Relaxed structures from a DFT study of the aqueous cleavage of the Si-O bond of Si(OH)3-OB(OH)2 (a cluster model of borosilicate glass) by HF with HCl; 3 further explicit waters, its parts already together

They can include metastable forms and fragments. Learned potentials proposed many of the starting structures.

The reactants' complex (1 B, 1 Cl, 1 F, 13 H, 9 O and 1 Si atoms, singlet), relaxed in B3LYP-D4 in a continuum of water:
26
pbc="F F F"
O -0.268 0.522 -2.321
B 0.488 1.616 -1.944
O 0.315 2.786 -2.625
O 1.409 1.503 -0.947
Si 1.941 0.64 0.324
O 0.777 0.647 1.487
O 2.337 -0.894 -0.022
O 3.289 1.44 0.777
F 0.475 -2.758 0.217
Cl -1.68 2.268 0.879
O -2.562 -0.655 0.917
O -0.435 -1.556 2.165
O -1.232 -1.608 -1.117
H -0.867 0.707 -3.063
H 0.89 3.5 -2.311
H -0.05 -2.172 1.42
H 1.665 -1.62 0.033
H 3.848 1.056 1.469
H -2.418 0.333 0.922
H -1.847 -1.248 -0.396
H -1.356 -1.303 1.839
H -0.012 1.251 1.339
H 0.093 -0.696 2.049
H -3.505 -0.811 1.084
H -0.808 -0.808 -1.558
H -0.488 -2.139 -0.615

The products' complex (1 B, 1 Cl, 1 F, 13 H, 9 O and 1 Si atoms, singlet), relaxed in B3LYP-D4 in a continuum of water:
26
pbc="F F F"
O -1.568 2.112 -0.191
B -0.301 2.206 0.307
O 0.566 3.135 -0.257
O 0.24 1.472 1.319
Si 2.12 0.09 -1.419
O 2.65 1.603 -1.21
O 0.595 0.06 -1.924
O 2.253 -0.873 -0.093
F 3.109 -0.525 -2.527
Cl -3.502 -0.296 0.399
O -1.267 -1.757 -1.164
O -1.169 -0.656 2.35
O 0.211 -2.23 0.879
H -2.128 1.371 0.134
H 0.163 3.638 -0.981
H 2.007 2.258 -0.846
H -0.07 -0.635 -1.689
H 3.109 -0.995 0.348
H 1.043 -1.735 0.607
H -2.038 -0.6 1.873
H -2.067 -1.321 -0.767
H -1.592 -2.442 -1.77
H -1.366 -0.812 3.287
H -0.326 0.774 1.715
H -0.39 -2.19 0.05
H -0.283 -1.651 1.568

The reactants' complex (1 B, 1 Cl, 1 F, 13 H, 9 O and 1 Si atoms, singlet), relaxed in B3LYP-D4 in a continuum of water:
26
pbc="F F F"
O 0.422 0.333 -2.807
B 0.028 1.082 -1.72
O -1.258 1.504 -1.606
O 0.996 1.375 -0.788
Si 1.636 0.969 0.643
O 0.421 0.59 1.678
O 2.519 -0.406 0.527
O 2.624 2.149 1.161
F -0.327 -2.978 -0.553
Cl -1.923 2.494 1.272
O -3.19 -0.355 1.019
O -1.043 -1.597 1.473
O 1.534 -1.951 -1.592
H -0.294 0.164 -3.439
H -1.461 1.934 -0.74
H -0.769 -2.139 0.667
H 3.486 -0.35 0.464
H 2.364 3.079 1.08
H -3.869 -0.504 1.697
H 0.519 -2.512 -1.045
H -1.965 -1.14 1.281
H -0.351 1.224 1.67
H -0.39 -0.839 1.577
H -2.911 0.589 1.127
H 1.197 -1.235 -2.181
H 2.005 -1.479 -0.865

An intermediate (1 B, 1 Cl, 1 F, 13 H, 9 O and 1 Si atoms, singlet), relaxed in B3LYP-D4 in a continuum of water:
26
pbc="F F F"
O 3.029 0.214 1.722
B 1.75 -0.251 1.526
O 1.202 -1.148 2.396
O 1.031 0.206 0.453
Si 1.281 1.159 -0.862
O 2.15 2.562 -0.818
O 0.217 0.869 -2.125
O -0.141 2.278 -0.103
F 2.517 0.237 -1.532
Cl -2.718 1.057 1.027
O -2.101 -0.209 -1.652
O -1.514 -2.522 -0.872
O -1.384 -1.718 1.72
H 3.45 -0.159 2.511
H 0.269 -1.384 2.172
H 3.042 2.487 -1.188
H 0.608 0.367 -2.858
H -0.434 3.038 -0.634
H -0.635 -2.791 -1.181
H -0.961 1.853 0.277
H -2.414 0.233 -0.803
H -1.855 -1.199 -1.38
H -1.418 -2.354 0.102
H -1.223 0.245 -1.889
H -1.849 -0.854 1.615
H -1.9 -2.215 2.375

An intermediate (1 B, 1 Cl, 1 F, 13 H, 9 O and 1 Si atoms, singlet), relaxed in B3LYP-D4 in a continuum of water:
26
pbc="F F F"
O 0.674 -2.791 -0.057
B 0.827 -1.476 -0.436
O 2.129 -1.056 -0.66
O -0.207 -0.615 -0.583
Si -1.799 -0.513 0.05
O -2.003 -2.177 0.004
O -2.195 0.486 -1.28
O -1.208 0.23 1.456
F -3.411 -0.306 0.625
Cl 2.029 2.13 -1.132
O -0.525 1.669 -2.628
O 2.76 -0.493 2.068
O 1.049 1.36 1.639
H -0.281 -2.969 0.062
H 2.154 -0.106 -0.907
H 3.65 -0.167 2.279
H -3.082 0.878 -1.28
H -1.877 0.517 2.097
H -1.272 1.148 -2.019
H 1.308 1.685 0.724
H -0.875 2.545 -2.874
H -2.847 -2.5 0.352
H 2.815 -0.838 1.151
H 0.324 1.824 -2.093
H 1.744 0.635 1.881
H 0.12 0.901 1.562

An intermediate (1 B, 1 Cl, 1 F, 13 H, 9 O and 1 Si atoms, singlet), relaxed in B3LYP-D4 in a continuum of water:
26
pbc="F F F"
O 0.432 -2.422 -0.129
B 1.023 -1.259 0.26
O 2.311 -1.031 -0.102
O 0.285 -0.319 0.999
Si -1.615 -0.012 1.22
O -1.788 -1.657 1.063
O -1.482 0.925 -0.164
O -1.184 0.646 2.671
F -3.265 0.284 1.387
Cl 2.938 1.942 -1.058
O 0.244 1.028 -2.07
O 0.355 -1.389 -2.903
O 1.644 1.693 1.748
H -0.485 -2.464 0.233
H 2.598 -0.094 -0.154
H 0.286 -1.968 -2.117
H -2.308 1.345 -0.451
H -1.916 1.039 3.169
H -0.409 1.014 -1.284
H 1.067 2.43 2.004
H 1.151 1.325 -1.735
H -2.7 -1.984 1.049
H -0.414 -1.606 -3.454
H 0.311 0.061 -2.427
H 2.088 1.977 0.913
H 0.832 0.497 1.33
